Calculated properties

Calculations on ScAl2B5N8 (Cm) with DFT-r2SCAN yield a mean separation ⟨d⟩ between aluminum and its 4 closest neighbors of 1.825 angstrom and a mean separation ⟨d⟩ between scandium and its 4 closest neighbors of 1.978 angstrom. Calculations on Sc2AlIn3N6 (P1) with DFT-PBE yield a mean separation ⟨d⟩ between aluminum and its 4 closest neighbors of 1.940 angstrom. Calculations on In2Ga4AlAuSb8 (Cm) with DFT-PBE yield a mean separation ⟨d⟩ between aluminum and its 4 closest neighbors of 2.708 angstrom and a mean separation ⟨d⟩ between gold and its 4 closest neighbors of 2.691 angstrom. Calculations on AlInGa4P3As3 (P1) with DFT-PBEsol yield a mean separation ⟨d⟩ between aluminum and its 4 closest neighbors of 2.422 angstrom. With DFT-PBE, we obtain for Al2InGa2P5 (Imm2) a mean separation ⟨d⟩ between aluminum and its 4 closest neighbors of 2.391 angstrom. Calculations on In2Al3As4Sb (Cm) with DFT-r2SCAN yield a mean separation ⟨d⟩ between aluminum and its 4 closest neighbors of 2.519 angstrom. Calculations on Al3InPAs3 (Pmm2) with DFT-PBE yield a mean separation ⟨d⟩ between aluminum and its 4 closest neighbors of 2.472 angstrom. Calculations on In2GaSc2AlN6 (Cm) with DFT-PBE yield a mean separation ⟨d⟩ between aluminum and its 4 closest neighbors of 1.924 angstrom and a mean separation ⟨d⟩ between scandium and its 4 closest neighbors of 2.122 angstrom. Calculations on InGaScAlO6 (Cm) with DFT-PBEsol yield a mean separation ⟨d⟩ between aluminum and its 4 closest neighbors of 1.803 angstrom and a mean separation ⟨d⟩ between scandium and its 4 closest neighbors of 2.088 angstrom. Calculations on Ga2AlInO6 (Cm) with DFT-PBE yield a mean separation ⟨d⟩ between aluminum and its 4 closest neighbors of 1.812 angstrom and a mean separation ⟨d⟩ between indium and its 4 closest neighbors of 2.154 angstrom. Calculations on AlIn2B3N6 (Cm) with DFT-PBEsol yield a mean separation ⟨d⟩ between aluminum and its 4 closest neighbors of 1.869 angstrom and a mean separation ⟨d⟩ between indium and its 4 closest neighbors of 2.111 angstrom. With DFT-r2SCAN, we obtain for Al3InP2As2 (P1) a mean separation ⟨d⟩ between aluminum and its 4 closest neighbors of 2.424 angstrom. Calculations on Al6PAs2Sb3 (Pm) with DFT-PBE yield a mean separation ⟨d⟩ between aluminum and its 4 closest neighbors of 2.576 angstrom. With DFT-PBEsol, we obtain for Al4P3As (Cm) a mean separation ⟨d⟩ between aluminum and its 4 closest neighbors of 2.391 angstrom. Calculations on AlInGa6P4As4 (P1) with DFT-PBEsol yield a mean separation ⟨d⟩ between aluminum and its 4 closest neighbors of 2.413 angstrom. Calculations on Al2InGaAs2Sb2 (Pmm2) with DFT-PBEsol yield a mean separation ⟨d⟩ between aluminum and its 4 closest neighbors of 2.574 angstrom. With DFT-r2SCAN, we obtain for ScGaYAlN4 (Pm) a mean separation ⟨d⟩ between aluminum and its 4 closest neighbors of 1.919 angstrom and a mean separation ⟨d⟩ between yttrium and its 4 closest neighbors of 2.241 angstrom.